DFT results

Ti$_{2}$Mn (space group I4/mmm, tetragonal), double counting: fixed, bands: pbesol, kelvin: 600 by PBEsol+DMFT at 600 K with a fixed double counting → DMFT magnetic-ion character of the band-edge states (lesser of the two edge values, 0 if there is no gap or a broad band defines it) 0.00 %, DMFT lasting moment m averaged over the Mn sites 0.23 μ_B
FeNbTe$_{2}$ (space group P3m1, trigonal), double counting: fixed, bands: r2scan, kelvin: 600 by r2SCAN+DMFT at 600 K with a fixed double counting → DMFT magnetic-ion character of the band-edge states (lesser of the two edge values, 0 if there is no gap or a broad band defines it) 0.00 %
ZrFeP (space group P$\bar{6}$2m, hexagonal), j: 0.41, double counting: fixed, bands: pbesol, kelvin: 600 by PBEsol+DMFT at 600 K with J = 0.41 eV and a fixed double counting → DMFT magnetic-ion character of the band-edge states (lesser of the two edge values, 0 if there is no gap or a broad band defines it) 0.00 %
Zr$_{3}$V$_{2}$CrAs$_{3}$ (space group I4/mmm, tetragonal), double counting: fixed, bands: pbesol, kelvin: 600 by PBEsol+DMFT at 600 K with a fixed double counting → DMFT magnetic-ion character of the band-edge states (lesser of the two edge values, 0 if there is no gap or a broad band defines it) 0.00 %